Simulation summary

* tetragonal La1 O4 Rb1 Ti1 in I4mm, No. 107: PBEsol (remark: doubtful) harmonic mean of the directional hole effective masses 1.080 m_e
* cubic C1 Sn1 in Fm3̄m, No. 225: PBE c44 91.94 GPa, Voigt-Reuss-Hill Poisson ratio ν_VRH 0.225, polycrystalline longitudinal elastic wave velocity vl 5.514 km/s, transverse wave speed cT in a polycrystalline solid 3.285 km/s, Debye temperature ΘD from the average sound velocity 444.8 K
* TiSSe, sheet, +1% biaxial strain in its plane: LDA DOS near EF (about ±0.2 eV) 0.262 states/eV per atom, ΔE vs. the undeformed cell 1.397 meV per atom, mean in-plane 2D stress (positive = tensile) 0.759 N/m
* AgIn in C2/m, -1.5% biaxial strain in the (001) plane: PBEsol (remark: without LO-TO splitting) ω_max(Γ) 162 cm⁻¹
* ZrSn3S3Se5 in Pm: PBE theoretical bandgap 0.00 eV
* tetragonal Pb1 S5 Sn4 in I4/mmm, No. 139, uniaxial [001] strain of +2%: MACE-MPA-0 (machine-learned potential) ΔE vs. the undeformed cell 3.067 meV per atom, uniaxial stress σ (positive in tension) 1.786 GPa
* trigonal Al2 Ga1 In1 P4 in P3m1, No. 156, +3% (0001) biaxial strain, out-of-plane dimension fixed: GFN1-xTB (tight binding) (remark: without LO-TO splitting) ω_max(Γ) 371 cm⁻¹
* SnPbO2 in Cmc21: rev-vdW-DF2 mass per unit volume 8.147 g/cm^3, avg. NN distance rNN 2.174 Å, a-axis length 4.793 Å, lattice parameter b 5.143 Å, c-axis length 11.84 Å, ⟨dNN⟩ (Pb site, 2-fold coordination) 2.340 Å
* trigonal Ag5 Au4 Sn3 in P3m1, No. 156, -2.4% isotropic strain within the (0001) plane: PBEsol atomic volume 18.2 A^3/atom
* orthorhombic Ge1 O6 Si2 in C222, No. 21, -0.75% isotropic strain within the (001) plane: rigid-ion Morse (force field) ΔE vs. the undeformed cell 0.687 meV per atom, mean biaxial stress (tension positive) -0.987 GPa
* tetragonal Ba2 Ge2 O7 Zn1 in P4̄2₁m, No. 113: PBEsol atomic volume 16.2 A^3/atom
* monoclinic Ag2 F7 Ni2 in C2/m, No. 12: PBE+U E_form -1.89 eV per atom
* Mo1 Se2, atomically thin sheet, with the lattice vectors of MoS₂: LDA (VWN) theoretical direct gap Eg,dir 1.899 eV
* B2 AuTi: PBEsol net spin moment 0.37 μB per atom
* MgZnSi2O6 in R3: PBEsol harmonic mean of the directional hole effective masses 2.195 m_e, Hill-averaged shear modulus GH 101.0 GPa, Young's modulus (Voigt–Reuss–Hill average) 259.2 GPa, c11 431.9 GPa, c12 152.6 GPa
* orthorhombic Al8 Ir3 Ti1 in Cmmm, No. 65: MACE-MPA-0 (machine-learned potential) bulk modulus B0 134 GPa
* La2YAl3O9 in Cmmm, +1.6% biaxial strain in the (001) plane: SevenNet-0 (machine-learned potential) ΔE vs. the undeformed cell 5.787 meV per atom, mean biaxial stress (tension positive) 5.236 GPa
* orthorhombic B4 Mo1 in Immm, No. 71: PBEsol (remark: without LO-TO splitting) ω_max(Γ) 881 cm⁻¹
* tetragonal Li3 P1 S4 in I4̄2m, No. 121, +1.5% (110) biaxial strain, out-of-plane dimension fixed: PBE (remark: doubtful) me* 1.15 m_e
* cubic Ru1 Te1 Ti1 in F4̄3m, No. 216, with the lattice vectors of TiFeTe: PBEsol bulk modulus B0 279 GPa
* trigonal La1 Sc1 Se3 in P3m1, No. 156: PBE atomic volume 27.2 A^3/atom
* ScInO3 in R3c: PBEsol atomic volume 12.2 A^3/atom
* cubic In3 Y1 in Pm3̄m, No. 221, with the lattice vectors of YTl₃: LDA (VWN) (remark: doubtful) ⟨vF⟩ 7.043 10⁵ m/s
* GaAlN2 in P3m1, +4.5% biaxial strain in the (0001) plane, other dimensions held: HSE06@PBE theoretical bandgap 3.36 eV
* orthorhombic Ge2 Ni1 Zr1 in Pmn2₁, No. 31, +2% (010) biaxial strain, out-of-plane dimension fixed: PBEsol avg. NN distance rNN 2.508 Å, shortest Zr–X distance (X in the first shell) 2.742 Å, longest Zr–X distance (X = first-shell neighbor) 3.116 Å
* orthorhombic Au1 Co1 Fe3 Pd1 in Amm2, No. 38, with the lattice vectors of Fe₃CoPdNi: PBEsol avg. NN distance rNN 2.467 Å, ⟨dNN⟩ (Au site, 12-fold coordination) 2.566 Å
* trigonal Ge1 Si1 in P3m1, No. 156: PBE theoretical bandgap 0.48 eV; vs expt.: Si0.5Ge0.5 (alloy, amorphous): optical gap = 1.45 eV (film, hydrogenated a-Si,Ge:H, about 50 at.% Ge, glow discharge, Tauc plot)
* cubic F6 Na3 Sc1 in Fm3̄m, No. 225: r2SCAN E_form -3.42 eV per atom
* monoclinic Bi1 Br1 Sb1 in Cm, No. 8: PBE+D3(BJ) average first-shell bond length around the Br site 2.774 Å
* Mg2CdZnTe4 in Pm: PBE bulk modulus B0 36 GPa
* monoclinic Al2 As1 Sb1 in Cm, No. 8, +0.8% isotropic strain within the (100) plane: PBEsol ΔE vs. the undeformed cell 1.277 meV per atom, mean biaxial stress (tension positive) 1.012 GPa
* monoclinic As1 Bi1 O4 Y4 in C2/m, No. 12, uniaxial [010] strain of -1.5%: MACE-MPA-0 (machine-learned potential) atomic volume 19.5 A^3/atom